DFT results

We ran rev-vdW-DF2 on the reaction MoO2(acac)2* → MoO(acac)2* + O* on Mo(110) precovered with 9.1 NH per nm² (1.75 nm² cell, acac: acetylacetonate) (remark: the layer has a lower arrangement that the search missed; the barrier may be too high, as the path starts above the reactants' lowest state; the layer rearranges into a higher form than its reference, and a lower one may exist) and found that its transition-state Mo–O bond length for the bond being broken is 2.90 angstrom, its ν<sub>imag</sub> of the transition state (magnitude, slab frozen) is 256 cm⁻¹, its net Bader charge on the adsorbate in the activated complex is -2.49 e and its E<sub>ZPE</sub>(TS) − E<sub>ZPE</sub>(IS) is -0.04 eV. We ran rev-vdW-DF2 on the reaction MoO(OH)Cl2* + H* → MoOCl2* + H2O* on Mo/Si-terminated tetragonal MoSi2(110) (remark: the saddle is only one stage's, and another may be higher; DFT didn't follow the whole path) and found that its transition-state Mo–O bond length for the bond being broken is 2.27 angstrom, its O···H distance in the TS geometry (bond making) is 1.34 angstrom, its ν<sub>imag</sub> of the transition state (magnitude, slab frozen) is 1295 cm⁻¹, its net Bader charge on the adsorbate in the activated complex is -1.14 e and its E<sub>ZPE</sub>(TS) − E<sub>ZPE</sub>(IS) is -0.01 eV. When MoOCl<sub>4</sub>(ads) → MoCl<sub>4</sub>(ads) + O(ads) on Mo<sub>3</sub>Si(110) (Si termination, Cl precoverage 7.4 nm⁻²) (1.35 nm² cell) is calculated with rev-vdW-DF2 (remark: the layer rearranges into a higher form than its reference, and a lower one may exist), the transition-state Mo–O bond length for the bond being broken is 2.77 angstrom, the ν<sub>imag</sub> of the transition state (magnitude, slab frozen) is 168 cm⁻¹, the net Bader charge on the adsorbate in the activated complex is -2.17 e and the E<sub>ZPE</sub>(TS) − E<sub>ZPE</sub>(IS) is 0.01 eV.